| Compound | Space group | Case | Method | Remark | Formation energy E_f [eV] |
|---|---|---|---|---|---|
| Sc2IrBiO8 | Cmmm | neutral F interstitial, 24-atom cell, from the pure elements | DFT (PBEsol) | not the ground state | -0.84 |
| tetragonal TiNbAl₂ | P4/mmm, no. 123 | neutral Al vacancy defect, vs. pure elements, 32 atoms/cell | DFT (r2SCAN) | - | 2.97 |
| rhombohedral Pb₂CdSnSe₄ | R3̄m, no. 166 | neutral Cu interstitial, vs. pure elements, 32 atoms/cell | DFT-LDA | doubtful: it includes the strain energy of another functional's geometry | 0.55 |
| monoclinic Sn₄Ge₂S₃Te₃ | Pm, no. 6 | neutral antisite Sn on the Te sublattice (next to 6 Sn), vs. pure elements, 24 atoms/cell | r2SCAN+SOC | doubtful: it includes the strain energy of another functional's geometry | 1.35 |
| double perovskite Ba₂LuSbO₆ | - | neutral antisite Sb on the Lu sublattice, vs. pure elements, 40 atoms/cell | DFT (r2SCAN) | doubtful | 7.62 |
| Heusler UNi₂Sn | - | neutral Sn vacancy defect, vs. pure elements, 32 atoms/cell | DFT (r2SCAN) | doubtful: the cells may be in different spin or electronic states, so their differences needn't come from the stated change | 0.03 |
| Hf3VAl2C2 | P3m1 | neutral Al vacancy (next to 6 Al and 6 Hf), 32-atom cell, from the pure elements | PET-OMat-S (machine-learned potential) | - | 2.65 |
| orthorhombic Ba₄Ag₃Ga | Pmm2, no. 25 | neutral Ag vacancy defect (site 1 of 3), vs. pure elements, 32 atoms/cell | PET-OMat-S (machine-learned potential) | - | 0.75 |
| MgVRuCo | F-43m | neutral Ru-on-Mg antisite, 32-atom cell, from the pure elements | DFT (r2SCAN) | - | 0.73 |
| tetragonal Y₅Sc₃ | P4mm, no. 99 | neutral native Sc interstitial, supercell of 32 atoms, under scandium-rich conditions | DFT (PBEsol) | - | 1.50 |
| hexagonal ZrNb₂N₃ | P6̄m2, no. 187 | neutral N vacancy defect (site 2 of 3), vs. pure elements, 48 atoms/cell | MACE-MPA-0 (machine-learned potential) | - | 1.92 |
| tetragonal MnIr₃ | I4/mmm, no. 139 | neutral antisite Ir on the Mn sublattice, supercell of 32 atoms, under iridium-rich conditions | BEEF-vdW | doubtful: it includes the strain energy of another functional's geometry | 0.19 |
| ScIn7N8 | C2/m | neutral N vacancy (site 1 of 4), 32-atom cell, from the pure elements | r2SCAN+D3(BJ)-ATM | - | 2.66 |
| trigonal ordered W₀.₅Mo₀.₅AsBr | P3m1, no. 156 | neutral antisite Mo on the W sublattice, vs. pure elements, 24 atoms/cell | r2SCAN+D3(BJ) | - | -0.63 |
| Rb2LiCdF6 | Fm-3m | neutral F interstitial, 40-atom cell, from the pure elements | DFT (PBEsol) | - | 0.55 |
| orthorhombic Pd₅Cu₂Sb | Fmmm, no. 69 | neutral antisite Sb on the Pd sublattice (site 2 of 3), vs. pure elements, 32 atoms/cell | SevenNet-l3i5 (machine-learned potential) | - | 0.67 |
| hexagonal TiNbCAs | P6₃mc, no. 186 | neutral Nb vacancy defect, vs. pure elements, 32 atoms/cell | DFT (PBEsol) | - | 4.83 |
| hexagonal Hf₃Ti₂In₃ | P6₃/mcm, no. 193 | neutral antisite Hf on the Ti sublattice, vs. pure elements, 32 atoms/cell | DFT (r2SCAN) | - | 0.14 |
| rhombohedral Pt₃In₄ | R3̄m, no. 166 | neutral antisite In on the Pt sublattice (next to 6 In and 2 Pt), supercell of 28 atoms, under indium-rich conditions | DFT (PBEsol) | - | -0.29 |
| cubic MgTiCu₄ | F4̄3m, no. 216 | neutral Ti vacancy defect, vs. pure elements, 24 atoms/cell | rev-vdW-DF2 | doubtful: it includes the strain energy of another functional's geometry | 0.99 |
| hexagonal Sc₂HfB₆ | P6/mmm, no. 191 | neutral antisite Hf on the Sc sublattice, vs. pure elements, 27 atoms/cell | r2SCAN+SOC | doubtful: it includes the strain energy of another functional's geometry | -0.52 |
| trigonal ZrTiSi | P31m, no. 157 | neutral antisite Si on the Ti sublattice, vs. pure elements, 27 atoms/cell | DFT (PBEsol) | - | 0.50 |
| tetragonal BaRhAl₆ | P4/mmm, no. 123 | neutral antisite Al on the Rh sublattice, vs. pure elements, 32 atoms/cell | hybrid DFT (HSE06) | doubtful: it includes the strain energy of another functional's geometry | 2.41 |
| tetragonal TaNb₄Cu₄Si₄ | I4/m, no. 87 | neutral Si vacancy defect, vs. pure elements, 26 atoms/cell | hybrid DFT (HSE06) | doubtful: it includes the strain energy of another functional's geometry | 3.88 |
| orthorhombic NbTi₃O₈ | Pmm2, no. 25 | neutral native Ti interstitial, vs. pure elements, 24 atoms/cell | vdW-DF3-opt2 | doubtful: it includes the strain energy of another functional's geometry | 1.44 |
| monoclinic CsNaHgTe₂ | C2/m, no. 12 | neutral Na vacancy defect, vs. pure elements, 30 atoms/cell | SevenNet-0 (machine-learned potential) | - | 1.76 |
| V2Ti2MoC5 | R3m | neutral C vacancy (site 2 of 5), 40-atom cell, from the pure elements | PET-OMAD-S (machine-learned potential) | - | 0.06 |
| tetragonal La₃ScZn₄ | P4/mmm, no. 123 | neutral antisite Zn on the La sublattice (12-fold site), vs. pure elements, 32 atoms/cell | hybrid DFT (HSE06) | doubtful: it includes the strain energy of another functional's geometry | 0.26 |
| trigonal ZrTi₂SnS₈ | P3m1, no. 156 | neutral Ti vacancy defect (site 2 of 2), vs. pure elements, 36 atoms/cell | DFT (r2SCAN) | doubtful: it includes the strain energy of another functional's geometry | 5.35 |
| ScAgSn2Se4 | P2/m | neutral Sn-on-Sc antisite, 32-atom cell, from the pure elements | DFT-LDA | doubtful: it includes the strain energy of another functional's geometry | 2.53 |
| monoclinic Ca₃Ga₄Al₂ | C2/m, no. 12 | neutral C interstitial, vs. pure elements, 27 atoms/cell | DFT-LDA | doubtful: it includes the strain energy of another functional's geometry | 1.80 |
| monoclinic Ga₇P₂As₂Sb₃ | Cm, no. 8 | neutral antisite Ga on the As sublattice (site 1 of 2), vs. pure elements, 42 atoms/cell | MACE-MPA-0 (machine-learned potential) | - | 1.11 |